Compound & Space group & System & Functional & Remark & Result \\
\hline
YAG (Y3Al5O12) & Ia-3d & Cr on Al's site, on the 16a site with 6 O neighbours at a mean 1.92 Å & r2SCAN & - & nearest-neighbour Cr–O distance, charge state 0 1.99 Å; Cr off-site displacement, q = 0 0.00 Å; nearest-neighbour Cr–O distance, charge state -1 2.04 Å; Cr off-site displacement, q = -1 0.00 Å \\
alpha-niobium dioxide & I4$_{1}$/a & Cr in an interstitial position & DD-RSH-CAM & this charge state isn't settled & nearest-neighbour Cr–O distance, charge state +6 1.92 Å; nearest-neighbour Cr–O distance, charge state +5 1.92 Å; nearest-neighbour Cr–O distance, charge state +4 1.93 Å; nearest-neighbour Cr–O distance, charge state +1 1.92 Å; nearest-neighbour Cr–O distance, charge state 0 1.92 Å \\